BaSiF6 (R-3m), P on Si's site, in the growth that favours it most; r2SCAN with HSE06 band edges; formation energy with Fermi level at valence band top (charge +1): -4.93 eV; formation energy with Fermi level at valence band top (charge 0): 2.58 eV; formation energy with Fermi level at valence band top (charge -1): 8.45 eV